Computed values

Calculations on ordered Hf$_{0.75}$Ti$_{0.25}$S$_{2}$ (P$\bar{3}$m1) with PBE+D3(BJ) yield an energy of mixing from HfS2 and TiS2 in the P-3m1 structure of 14.57 meV/atom.